Computed values

Calculations on orthorhombic Ba2Pd2As [Immm, #71] with r2SCAN yield a density of 7.28 g/cm³, an energy above competing phases of 127 meV/atom, a cohesive energy of 3.84 eV/atom and a states at Fermi level of 0.35 per eV per atom.